Simulation summary

Compound & Space group & System & Functional & Work function Φ [eV] \\
\hline
rhombohedral Sr4Te3 & R-3m & (10-11) surface plane, 11.9 Å film & N12-SX & 2.89 \\
hexagonal TiIr3 & P63/mmc & (10-10) surface plane, 9.5 Å film & r2SCAN+SOC & 4.43 \\